r2SCAN meta-GGA gives Th4N4ClF3 (space group Cm) (remark: doubtful: the cell and its end members may not have kept one structure) an energy of mixing from ThNF and ThNCl in the R-3m structure of 56.21 meV/atom. r2SCAN meta-GGA predicts that Th2N2ClF (space group #160) (remark: doubtful: the cell and its end members may not have kept one structure) has an energy of mixing from ThNF and ThNCl in the R-3m structure of 18.57 meV/atom.